DFT results

Mo2TaW2 (space group Cm, no. 8)
functional: DFT-PBE
remark: doubtful: it includes the strain energy of another functional's geometry
E_f: -0.1 eV per atom

MgNi2P (space group Pnma, no. 62)
functional: revPBE
remark: doubtful: it includes the strain energy of another functional's geometry
E_f: -0.5 eV per atom

AsNbTe4, sheet
functional: DFT-PBE
E_f: -0.1 eV per atom

C3NbTa2 (space group P-62m, no. 189)
functional: DFT-PBEsol
E_f: -0.2 eV per atom

AlGaIn2O6 (space group P-6m2, no. 187)
functional: SevenNet-l3i5 (machine-learned potential)
E_f: -2.0 eV per atom

PbSiCSn (space group P3m1)
functional: r2SCAN+rVV10+SOC
remark: doubtful: it includes the strain energy of another functional's geometry
E_f: 0.4 eV per atom

Ca2LaLiO12Ti4 (space group I4/mmm, no. 139)
functional: SevenNet-l3i5 (machine-learned potential)
E_f: -3.0 eV per atom

ordered ReS0.25Te1.75 (space group P3m1, no. 156)
functional: MS2
remark: doubtful: it includes the strain energy of another functional's geometry
E_f: 0.2 eV per atom

Co6Cu5Ru3 (space group P3m1, no. 156)
functional: DFT-PBEsol
E_f: 0.2 eV per atom

AuInO2 (space group P4mm, no. 99)
functional: SevenNet-l3i5 (machine-learned potential)
remark: doubtful: it includes the strain energy of another functional's geometry
E_f: -0.3 eV per atom

Ge2MoSi2W (space group P4/mmm, no. 123)
functional: DFT-PBE
remark: doubtful: it includes the strain energy of another functional's geometry
E_f: -0.2 eV per atom

Ge2S3Sn2Te, two-dimensional crystal
functional: PET-MAD-S 1.6 (machine-learned potential)
remark: doubtful: it includes the strain energy of another functional's geometry
E_f: -0.2 eV per atom

layered perovskite MoO4Sr2
functional: DFT-PBEsol
E_f: -2.6 eV per atom

S3SeSnTi (space group P3m1, no. 156)
functional: DFT (LDA)
E_f: -0.8 eV per atom

AlPO4 (aluminium phosphate) (space group P-421m, no. 113)
functional: SevenNet-0 (machine-learned potential)
E_f: -2.2 eV per atom
measured: AlPO4 (phase not stated): formation enthalpy = -1733.8 kJ/mol (single crystal, 298 K)

CHf2N3Nb2 (space group R-3m, no. 166)
functional: optB88-vdW
remark: doubtful: it includes the strain energy of another functional's geometry
E_f: -1.4 eV per atom

VO2 (vanadium dioxide) (space group Pnma, no. 62)
functional: DFT-PBE
E_f: -2.4 eV per atom
measured: VO2 (monoclinic, P21/c): formation enthalpy = -713.8 kJ/mol, or -2.466 eV/atom (298 K)

InB5P6 (space group Amm2)
functional: optB88-vdW
E_f: 0.2 eV per atom

CrVO4-type ferric vanadate
functional: PBE+U
E_f: -2.1 eV per atom
measured: FeVO4 (P-1): formation enthalpy = -277.72 kcal/mol, or -2.0072 eV/atom (298 K)

Ga8Te2Se3S3 (space group P3m1)
functional: PET-MAD-S 1.6+D3(BJ) (machine-learned potential)
E_f: -0.6 eV per atom

CdMgS4Zn2 (space group Pm, no. 6)
functional: RPBE+D3
E_f: -0.9 eV per atom

Mn3Sn (space group P63/mmc, no. 194), ferromagnetic
functional: DFT-PBE
remark: doubtful: it includes the strain energy of another functional's geometry
E_f: 0.1 eV per atom

ordered Si0.5Sn0.5 (space group Pm-3m, no. 221)
functional: DFT-PBEsol
remark: doubtful: it includes the strain energy of another functional's geometry
E_f: 0.4 eV per atom

GaIn2N3 (space group P3m1, no. 156)
functional: MACE-MPA-0 (machine-learned potential)
E_f: -0.1 eV per atom